Computed values

[r2SCAN + spin-orbit coupling] C16H18Br2N2Zn (space group P2_1/m, no. 11): valence-band spin splitting = 0.00 meV, α (VB spin splitting) = 0.00 eV Å, conduction-electron spin splitting = 0.00 meV, conduction-band spin-splitting coefficient α = 0.00 eV Å
[r2SCAN + spin-orbit coupling] KTlBr2 (space group P4/mmm, no. 123): valence-band spin splitting = 0.00 meV, α (VB spin splitting) = 0.00 eV Å, conduction-electron spin splitting = 0.00 meV, conduction-band spin-splitting coefficient α = 0.00 eV Å
[r2SCAN + spin-orbit coupling] TlTiSbO4 (space group P2_1/m, no. 11): valence-band spin splitting = 0.00 meV, α (VB spin splitting) = 0.00 eV Å, conduction-electron spin splitting = 0.00 meV, conduction-band spin-splitting coefficient α = 0.00 eV Å
[r2SCAN + spin-orbit coupling] RbLaTiO4 (space group P4/nmm, no. 129): valence-band spin splitting = 0.00 meV, α (VB spin splitting) = 0.00 eV Å, conduction-electron spin splitting = 0.00 meV, conduction-band spin-splitting coefficient α = 0.00 eV Å